DFT results

1. gadolinium aluminum garnet (Gd3Al5O12), (110) surface plane, terminated by a half-occupied layer of Al, with O beneath, from the bulk band edges: DFT-r2SCAN electron affinity 2.4 eV
2. La2SiO5 [C2/c], (20-1) surface plane, terminated by a half-occupied layer of O, with O beneath, from the bulk band edges: DFT-HSE06 electron affinity 0.7 eV
3. K3Zn2F7 [I4/mmm], (100) surface, ending in K3Zn2F7 over K3Zn2F7, from the bulk band edges: DFT-HSE06 electron affinity 0.9 eV
4. Ba2Cd(BO3)2 [C2/m], (11-2) surface plane, O-terminated, with O and Ba beneath, from the bulk band edges: DFT-r2SCAN electron affinity 1.1 eV
5. Ga2TeSe4 [I4/m], (110) surface plane, terminated by a half-occupied layer of Te, with Se beneath, from the bulk band edges: DFT-HSE06 electron affinity 3.5 eV
6. La2Zr2O7 [C2/m], (111) surface plane, O-terminated, with O and La beneath, from the bulk band edges: DFT-r2SCAN electron affinity 1.3 eV
7. Ba2SiTe2Se2 [P21/m], (10-1) surface plane, Ba-terminated, with Te beneath, from the bulk band edges: r2SCAN+rVV10 electron affinity 2.4 eV
8. Ba3CaO4 [Amm2], (010) surface plane, terminated by a half-occupied layer of Ba, with O beneath, from the bulk band edges: DFT-HSE06 electron affinity -0.4 eV
9. K2SrNb6Cl18 [R-3], (01-12) surface plane, Cl-terminated, with K, 2 Cl and Nb beneath, from the bulk band edges: DFT-HSE06 electron affinity 3.6 eV
10. YPS4 [I41/acd], (213) surface plane, terminated by S (out of PS), with 2 S (out of Y2S2), S, 2 S, 2 Y (out of Y2S2), P (out of PS) and P3S3 beneath, from the bulk band edges: DFT-r2SCAN electron affinity 4.2 eV
11. beta-Mn2V2O7, (010) surface plane, Mn-terminated, with 2 O beneath, from the bulk band edges: r2SCAN+U electron affinity 4.4 eV; vs experimental value: Mn2V2O7 (phase not stated): electron affinity 3.9 eV (film, n-type, undoped, UPS and optical gap)
12. Ag2MgFeF7 [Imma], (110) surface plane, terminated by a half-occupied layer of F, with F and F beneath, from the bulk band edges: DFT-HSE06 electron affinity 4.3 eV
13. ZnNiP4O12 [C2/c], (11-1) surface plane, terminated by O (out of PO), with P, O, O (out of ZnO), a half-occupied layer of O and 2 O beneath, from the bulk band edges: r2SCAN+U electron affinity 4.8 eV
14. Ca2PtRhO6 [C2/m], (001) surface plane, O-terminated, with Pt beneath, from the bulk band edges: DFT-r2SCAN electron affinity 5.8 eV
15. Y2SiO4(CO3) [P-1], (001) surface, ending in 2 O over O, from the bulk band edges: DFT-HSE06 electron affinity 1.1 eV
16. Cu4In3AlSe8 [P1], (001) surface plane, Se-terminated, with In and Se beneath, from the bulk band edges: DFT-HSE06 electron affinity 4.6 eV
17. NdP5 [P21/m], (110) surface, ending in NdP over P, from the bulk band edges: DFT-HSE06 (remark: 4f levels left out) electron affinity 4.2 eV
18. Sb2Se3 [P21/c], (021) surface plane, terminated by 2 Se, with Sb beneath, from the bulk band edges: DFT-HSE06 electron affinity 4.6 eV; vs experimental value: Sb2Se3 (Pnma): electron affinity 4.15 eV
19. InGa2Cl7 [Pna21], (010) surface plane, Cl-terminated, with a half-occupied layer of Cl and Cl beneath, from the bulk band edges: r2SCAN+rVV10 electron affinity 3.1 eV
20. Ba2MnS3 [Pnma], (001) surface, ending in Ba over S, from the bulk band edges: r2SCAN+rVV10 electron affinity 1.9 eV
21. KVO2(SO4)·3H2O [P21], (001) surface plane, OH-terminated, with O beneath, from the bulk band edges: DFT-r2SCAN electron affinity 4.4 eV
22. CuAs2O6 [C2/c], (110) surface plane, terminated by O (out of AsO), with As (out of AsO) and 2 O beneath, from the bulk band edges: DFT-HSE06 electron affinity 6.3 eV
23. 2H-CuInO2 [P63/mmc], (10-11) surface plane, terminated by a half-occupied layer of In, with O beneath, from the bulk band edges: DFT-HSE06 electron affinity 3.2 eV
24. LaFe3(BO3)4 [R32], (10-11) surface plane, O-terminated, with O and Fe beneath, from the bulk band edges: DFT-HSE06 electron affinity 4.4 eV
25. BiSbO3 [Pnnm], (010) surface plane, Bi-terminated, with O beneath, from the bulk band edges: r2SCAN+rVV10 electron affinity 1.8 eV
26. Sr2ZnF6 [Cmce], (112) surface plane, terminated by SrF (out of SrF2), with F, ZnF2, F, SrF2 and F beneath, from the bulk band edges: DFT-HSE06 electron affinity 1.3 eV
27. Ca2Sb2S5 [P21/c], (10-1) surface plane, Sb2S-terminated, with S beneath, from the bulk band edges: r2SCAN+rVV10 electron affinity 3.8 eV
28. monoclinic Dy2O3 [C2/m], (100) surface, ending in DyO over O, from the bulk band edges: DFT-HSE06 (remark: 4f levels left out) electron affinity -0.3 eV
29. Ca3CrN3 [Cmcm], (110) surface plane, Ca-terminated, with N and Ca beneath, from the bulk band edges: DFT-r2SCAN electron affinity 2.7 eV
30. cinnabar HgTe, (10-10) surface plane, Te-terminated, with Hg beneath, from the bulk band edges: DFT-HSE06 electron affinity 4.1 eV; vs experimental value: HgTe (F-43m): electron affinity 5.5 eV
31. CsCd4As3 [P4/mmm], (102) surface, ending in Cd over Cd and As, from the bulk band edges: r2SCAN+rVV10 electron affinity 3.4 eV
32. RbTmS2 [R-3m], (10-11) surface plane, terminated by a half-occupied layer of Rb, with S beneath, from the bulk band edges: DFT-HSE06 (remark: 4f levels left out) electron affinity 1.5 eV